DFT results

crystal, symmetry, case, functional, remark, result, experiment
CrMoO3S3, "Pm, #6", at 1.5 GPa, PET-OMAD-S+D3(BJ) (machine-learned potential), -, atomic volume 17 Å3/atom, -
SnTe2, -, 2D form, rev-vdW-DF2, without LO-TO splitting, highest phonon wavenumber at q = 0 (without LO–TO splitting) 159 cm⁻¹, -
HfZrGe2O8, Cm, -, PBE, -, enthalpy of formation -2.5 eV atom⁻¹, -
Zr2GeSiO8, "I-4, #82", -2% biaxial strain in the (100) plane, HSE06@PBE, -, computed direct band gap 6.199 eV, -
BiV3Sb, "R-3m, #166", -, r2SCAN, -, atomic volume 18 Å3/atom, -
Ti2HfBa3O9, "P4/mmm, #123", +2% uniaxial strain along [001], MACE-MPA-0 (machine-learned potential), -, elastic strain energy 3.786 meV per atom; tension-positive uniaxial stress 4.309 GPa, -
GeScSbSe4, "I-4m2, #119", -, PBEsol, -, atomic volume 24 Å3/atom, -
3R-WS2, R3m, -, SevenNet-l3i5 (machine-learned potential), doubtful: it includes the strain energy of another functional's geometry, enthalpy of formation -0.8 eV atom⁻¹, WS2 (P63/mmc): formation enthalpy = -259.41 kJ/mol (298 K)